Calculated properties

Calculations on hafnium copper sulfide (HfCu3S4) in P-43m with r²SCAN yield a density ρ of 4.875 g/cm3, a mean NN distance of 2.381 Å, an a of 5.533 Å and a mean distance d_avg of the 4 nearest atoms from the Hf site of 2.375 Å.

With r²SCAN, we obtain for ScRhPd2 intermetallic in P4/mmm a density ρ of 9.741 g/cm3, a mean NN distance of 2.780 Å, an a of 3.932 Å, a c-axis lattice parameter of 3.978 Å and a mean distance d_avg of the 12 nearest atoms from the Pd site of 2.791 Å.